When a pair made of a Sc substitutional on Hf and a N substitutional on O in monoclinic HfO2 (P21/c, #14) is calculated with r²SCAN (remark: the host may rearrange around N_O(+3)), the binding energy (positive if they attract) (N_O(+3) + Sc_Hf(-1) → N_O–Sc_Hf(+2)) is 1.30 eV.